| Compound | Symmetry | Case | Theory | Remark | Result |
|---|---|---|---|---|---|
| Ti2IrNiCu2Al2 | P-4m2 | - | GGA-PBEsol | - | density of states within about 0.4 eV of the Fermi level 0.569 states/eV per atom |
| AlAu2(001) surface | Pnma | 8.9 Å film | LDA | doubtful | density of states within about 0.2 eV of the Fermi level 0.379 states/eV per atom |
| As4Ca2MnPd3 | P-4m2 | point defect Zr(Ca), 1 in 8 | r2SCAN+rVV10 | doubtful: it includes the strain energy of another functional's geometry | substitution energy 1.25 eV |
| I6MnSbTl(11-20) surface | P312 | 15.0 Å film | r2SCAN+rVV10 | - | magnetic moment 0.56 μB/atom |